Simulation summary

r²SCAN predicts that substitutional Cl at the O site in low-density amorphous InGaZnO4 (ρ = 5.53 g/cm³) (charge +1, as a chloride ion, with Cl bonded to In at 2.45 Å, Ga at 2.47 Å, In at 2.62 Å, In at 2.75 Å) (remark: a learned potential made the glass) has a highest defect-mode frequency in the harmonic, fixed-host approximation of 308 1/cm and an AIM charge q(Cl) of that atom of -0.66 e.